Computed values

According to DFT-r2SCAN, Hf2 In6 La1 Zn3 (C2/m, monoclinic) has a frequency of the lowest Γ-point optical mode (negative values denote imaginary frequencies) of 48.91 cm^-1.